Simulation summary

With r2SCAN molecular dynamics, we obtain for one impact of a neutral 50 eV Kr atom on fluorinated (-111) surface of monoclinic HfO2 with 18.3 fluorine atoms per square nanometer (straight down the normal, aimed 1.14 Å off the F atom sitting 1.0 Å above the top and 1.30 Å off the Hf atom sitting 0.5 Å below the top, slab at 0 K) (remark: one trajectory, not a mean) a highest recoil energy among the slab's fluorine atoms of 7.30 eV.

With r2SCAN, we obtain for a Ga atom (bonded to 4 O; 3.59 Å from the defect) (the higher in shift of 2 such) at an O vacancy holding one H (charge +1; as H on metal; the missing O was bonded to 3 Ga; nearest metals Ga at 1.9 Å, Ga at 2.1 Å, Ga at 2.4 Å, Ga at 3.4 Å and Ga at 3.6 Å) in a-InGaO (In:Ga = 1:5) (remark: not checked against measurements; a learned potential made the glass; includes a lasting rearrangement of the glass; without the cell's charged background, about 0.2 eV higher per unit of positive charge; with the core hole its sign may differ) an initial-state Ga 1s binding energy relative to the average for gallium in the defect-free film of 0.66 eV and an initial-state Ga 1s core-level shift (CLS) from the same atom's binding energy in the pristine structure of 0.33 eV.